Computed values

| compound | system | functional | remark | result |
|---|---|---|---|---|
| H$_{2}$S adsorbed on hydroxylated tetragonal SrTiO$_{3}$(001), SrO-terminated, with 3.3 OH bridging two Sr and 3.3 lattice OH per nm² | coverage 0.83 per nm², intact | r2SCAN+rVV10 | not checked against measurements; the real surface's reconstruction is left out; the surface is metastable, as it has a lower form; at best metastable, as a reacted form is lower in r2SCAN+rVV10 | adsorption energy (negative if bound) -0.69 eV |
| Sb(OEt)3 adsorbed on α-cristobalite SiO2(101) with 4.9 single silanols per nm² | coverage 0.61 per nm², intact | ωB97M-V//r2SCAN+rVV10 | the same calculation in r2SCAN+rVV10 missed its lab check | adsorption energy (negative if bound) -1.31 eV |
| cyclic surface species cyclo[CH$_{2}$CH$_{2}$CH$_{2}$CH$_{2}$CHCH] on the mixed nitrogen/titanium-terminated TiN(100) face | - | rev-vdW-DF2 | this method missed its lab check | adsorption energy (negative if bound) -0.67 eV; formation energy (against CH4(g) and H2(g)) 4.56 eV |
| H2O adsorbed on Cu(100), with half a layer of Cl in fourfold hollows (c(2×2)) | coverage 0.99 per nm², intact | r2SCAN+rVV10 | not checked against measurements | adsorption energy (negative if bound) -0.17 eV |
| Nb(OEt)5 adsorbed on hydroxylated α-Al2O3(0001), with 15.3 bridging OH per nm² | coverage 0.73 per nm², intact | HSE06-D3//r2SCAN+rVV10 | not checked against measurements; counts from the monomer, though the vapour can be largely dimers | adsorption energy (negative if bound) -2.07 eV |
| SiH4 adsorbed on fluorinated MgO(111), with 13.1 bridging F per nm² | coverage 1.09 per nm², intact | RPBE-D3//r2SCAN+rVV10 | not checked against measurements | adsorption energy (negative if bound) -0.22 eV |
| SiMe3Cl adsorbed on β-Si3N4(0001) with 6.0 F and 6.0 NH per nm² | coverage 0.67 per nm², intact | ωB97M-V//r2SCAN+rVV10 | not checked against measurements | adsorption energy (negative if bound) -0.49 eV |
| SiCl$_{4}$/Ge(100)-p(2×2), clean surface with buckled dimers | coverage 0.78 per nm², intact | RPBE-D3//r2SCAN+rVV10 | the same calculation in r2SCAN+rVV10 missed its lab check; at best metastable, as a reacted form is lower in r2SCAN+rVV10 | adsorption energy (negative if bound) -0.41 eV |
| CF$_{4}$/hydroxylated m-HfO$_{2}$(-111), OH density 2.3 nm⁻² terminal and 2.3 nm⁻² bridging | coverage 0.76 per nm², intact | r2SCAN+rVV10 | not checked against measurements | adsorption energy (negative if bound) -0.42 eV |
| CH$_{2}$NH adsorbed on Ni-terminated δ-Ni$_{2}$Si(100) (axes b < a < c) | - | rev-vdW-DF2 | this method missed its lab check | adsorption energy (negative if bound) -1.55 eV; formation energy (against CH4(g), NH3(g) and H2(g)) 0.85 eV |
| H$_{2}$S on Si(110) terminated by one H atom per surface Si atom | coverage 0.80 per nm², intact | CCSD(T)-corrected RPA+rSE//r2SCAN+rVV10 | not checked against measurements | adsorption energy (negative if bound) -0.15 eV |
| O$_{3}$ on the hydroxylated (111) surface of cubic bixbyite Y$_{2}$O$_{3}$, 3.1 bridging OH nm⁻² | coverage 0.52 per nm², intact | RPBE-D3//r2SCAN+rVV10 | not checked against measurements; its spin isn't that in which it was relaxed; the gap nearly closes, so it's sensitive to the cell and method | adsorption energy (negative if bound) -0.96 eV |